Computed values

According to optB88-vdW//r²SCAN+rVV10, the reaction iPrOH → C3H7O* + H* (by C-H scission; iPrOH = isopropanol) on clean ruthenium (0001) surface (1.01 nm² cell) (remark: r2SCAN+rVV10 missed its lab check on barriers) has a transition-state energy relative to the adsorbed state of 0.74 eV and a transition-state level, with the zero of energy at the separated reactants of -0.20 eV. At the r²SCAN+rVV10 level, the etch step (*O)3Si(CH3) + H2O(g) → (*O)2Si(CH3)(OH) + *OH (H2O breaking the Si-O back bond) on OH-terminated SiO2(101) (α-cristobalite, single silanols, 4.9 OH nm⁻²) (1.63 nm² cell) shows a vacuum-referenced highest occupied eigenvalue of the slab prior to the step of -7.98 eV, a vacuum-referenced lowest unoccupied eigenvalue of the slab prior to the step of -1.35 eV and a change in surface-normal dipole per cell at the TS vs. the pre-reaction surface (outward positive) of -0.04 e Å. At the CCSD(T)//PBE0-D3(BJ) level, the gas-phase reaction SiH3Me + HF → SiH3F + CH4 shows a ΔH(298 K) of reaction of -129.3 kJ/mol. According to DD-r²SCAN, Se on O's site in monoclinic HfO2 (P21/c) (on the O site with 4 Hf neighbours at a mean 2.20 Å, net spin 0 μB at charge +6 and 1 μB at charge +5, in a metastable form at charge +6) (remark: it has rearranged away from the named sites; one charge is never the lowest (negative U); an unsure charge correction) has an E(6+/5+) - E_VBM of 0.92 eV and an E_CBM - E(6+/5+) of 5.66 eV. According to transition-state theory on r²SCAN+rVV10, the reaction [S]* + MoCp2H2 → H* + [S]MoH(C5H5)2* (MoCp2H2 = bis(cyclopentadienyl)dihydridomolybdenum) at a full inhibitor layer of butanethiol (bound by BuSH → C4H9* + S* + ½ H2; 2.7 per nm²) on clean tungsten (110) surface (1.48 nm² cell, gas at 10 Pa) (remark: not checked against measurements; a spectator ligand has slipped on or left its metal; with estimated vibrations) has a log10 A (s⁻¹), reaction from the adsorbed state, 250 °C of 12.2 and a log10(k/s⁻¹) from the adsorbed state at 250 °C of -14.6. At the r²SCAN on r²SCAN+rVV10 geometries level, a surface F atom (bonded to Si of the adsorbate; 0.5 Å above the adsorbate-free surface's top heavy atom) beside reacted SiHMe3 (split into C3H9FSi (with F from the slab, with no bond to the surface) and H (on Si)) on fluorine-passivated Si(100)-2×1 surface with a single F on every dimer atom (coverage 0.85 per nm²) (remark: other products may be lower) shows an initial-state Bader charge of F (no core hole) of -0.88 e and a net Bader charge of the core-ionized fluorine atom, core-hole charge included of -0.07 e. At the r2SCAN level, a vacancy of Hf next to interstitial H in HfZrO4 (Pc) (polar orthorhombic phase, Hf and Zr in alternate (001) planes, charge -3, C1 symmetry, atom: the defect's H, with 1 O as neighbours) shows a largest principal self-force constant with all other atoms frozen of 48.1 eV/Å², an on-site force constant along the intermediate principal axis (all other atoms fixed) of 2.37 eV/Å², a smallest eigenvalue of the on-site force-constant matrix with all other atoms held fixed of 0.75 eV/Å² and a H − D isotopic difference in harmonic zero-point vibrational energy (ZPVE) of 85 meV. At the r²SCAN on HSE06 geometries level, Si on Ga's site next to a vacancy of Ga in InGaZnO4 (P2/m) (Ga and Zn ordered in rows, charge -1, spin 1/2, about C1 symmetry, nucleus: O with 2 Ga at 1.89 to 2.20 Å and 2 Zn at 1.98 to 1.99 Å, 2.55 Å from the atom with the most spin) (remark: this charge is never the stable one; in a test radical the isotropic part was over 25% off the all-electron value) shows a Fermi contact hyperfine coupling a_iso of ¹⁷O of -24.8 MHz and an A_dip(¹⁷O) (A∥ = A_iso + 2A_dip) of -16.2 MHz.